DFT results

Calculations on an O atom (neighbours Ga at 1.91 Å (which has 4 O), Zn at 1.98 Å (4 O), Zn at 2.06 Å (4 O), In at 2.27 Å (5 O); 2.33 Å from the defect) at an O vacancy (charge +2; the missing O was bonded to 1 Ga and 2 Zn; nearest metals Zn at 2.2 Å, Ga at 2.3 Å, Zn at 2.5 Å, Zn at 3.1 Å and Ga at 3.7 Å) in amorphous InGaZnO4 of low density (5.53 g/cm³) with LAK ΔSCF on r²SCAN geometries (remark: not checked against measurements; a learned potential made the glass; without the cell's charged background, about 0.2 eV higher per unit of positive charge) yield a core-level O 1s binding-energy shift (relative to its element's mean in the defect-free film) of 0.98 eV.
With HSE06 ΔSCF on r²SCAN geometries, we obtain for a C$_\text{Si}$-V$_\text{O}$ pair in low quartz (SiO$_{2}$) (charge +2, atom: O with 1 C at 1.29 Å and 1 Si at 1.73 Å, 1.3 Å from the defect) (remark: such values missed their lab check; an unsure alignment) a core-level O 1s binding-energy shift (relative to the perfect crystal) of 3.68 eV.
With PBEsol ΔSCF on HSE06 geometries, we obtain for an O atom (bonded to 3 Si at 1.76 to 1.86 Å; 2.6 Å from the defect's centre; 1.6 Å into the Si from the interface) at interstitial H (charge +1; 0.5 Å into the amorphous SiO2 from the interface) in a stack of Si(001)–SiO$_{2}$ interface subjected to a biaxial compression of 1.5% (remark: atoms' shifts narrowly missed their lab check; one small model of the interface; includes a wider rearrangement of the stack; a final state kept from drawing electrons into an empty level) a core-level O 1s binding-energy shift (relative to the same atom without the defect) of 2.00 eV, an initial-state part of the O 1s shift (relative to the same atom without the defect) of 2.44 eV and a final-state (screening) part of the O 1s shift (relative to the same atom without the defect) of -0.44 eV.